DFT results

bare Ta(110), surface Ta atom (bonded to H and 10 Ta, and to 2 Si of the adsorbate; 0.1 Å above the adsorbate-free surface's top heavy atom) beside reacted Si2H6 (split into H2Si2 (on Ta) and 4 × H (on Ta)), coverage 0.81 per nm² by r²SCAN on r²SCAN+rVV10 geometries (remark: other products may be lower) => Bader charge of Ta (ground state) 0.39 e, Bader charge of Ta (with the core hole, counting its charge) -0.40 e
structurally distorted (100)-oriented cubic TaN with a bare surface, surface Ta atom (bonded to H and 5 N; 0.6 Å below the adsorbate-free surface's top heavy atom; one of 3 alike) beside intact adsorbed SiH3(NiPr2), surface concentration Γ = 0.65 nm⁻² by r²SCAN on r²SCAN+rVV10 geometries (remark: the thin slab distorts; the surface is metastable, as it has a lower form; at best metastable, as a reacted form is lower) => Bader charge of Ta (ground state) 1.74 e, Bader charge of Ta (with the core hole, counting its charge) 1.23 e, range of the initial-state Ta 4f7/2 shifts over the like atoms (highest less lowest) 0.08 eV